DFT (r2SCAN) predicts that Au$_{2}$Pd$_{3}$Pt$_{3}$ (C2/m, monoclinic) has a spin contribution to the total magnetic moment with SOC of 0.00 μB per formula unit.
DFT (r2SCAN) gives AgIr5S8 (F-43m) a spin contribution to the total magnetic moment with SOC of 1.83 μB per formula unit.
DFT (r2SCAN) predicts that RhSnY$_{4}$ (C2/c, monoclinic) has a spin contribution to the total magnetic moment with SOC of 0.36 μB per formula unit.
DFT (r2SCAN) predicts that Rb3TlF7 (Cm) has a spin contribution to the total magnetic moment with SOC of 1.00 μB per formula unit.
r2SCAN+U gives Li$_{3}$O$_{12}$SnV$_{4}$ (P1, triclinic) a spin contribution to the total magnetic moment with SOC of 3.00 μB per formula unit.
r2SCAN+U predicts that Co$_{2}$InO$_{6}$Sn (R3, rhombohedral) has a spin contribution to the total magnetic moment with SOC of 3.00 μB per formula unit.
DFT (r2SCAN) predicts that NiPtSn (P2$_{1}$/m, monoclinic) has a spin contribution to the total magnetic moment with SOC of 0.10 μB per formula unit.
DFT (r2SCAN) predicts that AuLa$_{6}$NPt$_{2}$ (P2$_{1}$/c, monoclinic) has a spin contribution to the total magnetic moment with SOC of 0.89 μB per formula unit.
DFT (r2SCAN) gives Al$_{3}$SnY$_{4}$ (Pmm2, orthorhombic) a spin contribution to the total magnetic moment with SOC of 1.25 μB per formula unit.
r2SCAN+rVV10 predicts that La4Rh3Bi8 (P-4m2) has a spin contribution to the total magnetic moment with SOC of 0.93 μB per formula unit.
r2SCAN+U gives BiO$_{10}$V$_{5}$ (C2/m, monoclinic) a spin contribution to the total magnetic moment with SOC of 6.99 μB per formula unit.
DFT (r2SCAN) predicts that Y10PtIn3 (P63/mmc) has a spin contribution to the total magnetic moment with SOC of 2.21 μB per formula unit.
r2SCAN+rVV10 gives Cd$_{2}$Eu$_{5}$OSb$_{5}$ (Cmcm, orthorhombic) a spin contribution to the total magnetic moment with SOC of 33.70 μB per formula unit.
r2SCAN+rVV10 gives Bi$_{2}$NiY$_{5}$ (Pnma, orthorhombic) a spin contribution to the total magnetic moment with SOC of 1.20 μB per formula unit.
DFT (r2SCAN) gives La4InSnO (Cmcm) a spin contribution to the total magnetic moment with SOC of 0.36 μB per formula unit.
r2SCAN+U predicts that Ba$_{4}$O$_{12}$ScU$_{3}$ (C2/m, monoclinic) has a spin contribution to the total magnetic moment with SOC of 4.72 μB per formula unit.
DFT (r2SCAN) gives PtSc$_{2}$Si$_{2}$ (C2/m, monoclinic) a spin contribution to the total magnetic moment with SOC of 0.52 μB per formula unit.
r2SCAN+rVV10 predicts that Cl$_{12}$PdRb$_{4}$Sb (P4/mmm, tetragonal) has a spin contribution to the total magnetic moment with SOC of 0.86 μB per formula unit.
DFT (r2SCAN) predicts that CuHfPtZr (Amm2, orthorhombic) has a spin contribution to the total magnetic moment with SOC of 0.27 μB per formula unit.
r2SCAN+rVV10 predicts that AuLa$_{4}$Se$_{2}$Te (P2/m, monoclinic) has a spin contribution to the total magnetic moment with SOC of 0.46 μB per formula unit.
r2SCAN+rVV10 gives La$_{5}$Sb$_{3}$ (P6$_{3}$/mcm, hexagonal) a spin contribution to the total magnetic moment with SOC of 1.73 μB per formula unit.
DFT (r2SCAN) predicts that La$_{2}$Sn$_{2}$Y (P4/mbm, tetragonal) has a spin contribution to the total magnetic moment with SOC of 0.69 μB per formula unit.
DFT (r2SCAN) predicts that Fe$_{3}$Sn$_{2}$ (Pnma, orthorhombic) has a spin contribution to the total magnetic moment with SOC of 7.49 μB per formula unit.
DFT (r2SCAN) gives Ti2IrGa (F-43m) a spin contribution to the total magnetic moment with SOC of 2.02 μB per formula unit.